{"compound": "(100) face of Cu2O with 5.6 bridging OH groups per square nanometer, as a model of natively oxidized copper, against methylated amorphous SiO2 with 2.8 Si-CH3 and 1.4 OH groups per square nanometer, as a model of SiOCH", "system": "initial uptake of bis(ethylcyclopentadienyl)ruthenium after the inhibitor ethanol (100 Pa; a layer with a one-molecule gap in each cell wherever it stays), at 10 Pa precursor", "method": "transition-state theory on r2SCAN+rVV10 (no better than guessing on published processes)", "remark": "this method missed its lab check on sticking probabilities; first steps on ideal surfaces, not a film's selectivity; one patch of a glass that a learned potential made; the limits are for a further step that takes 1 s or no time; the slab may have a lower form; this approach missed its lab check on selectivity; uptake on SiOCH is rough; uptake on oxidised Cu is rough", "lower limit of log10(uptake rate on oxidized Cu / uptake rate on SiOCH) at 150 °C": 1.5, "upper bound on log10(r_ox-Cu/r_SiOCH) at 150 °C": 5.5}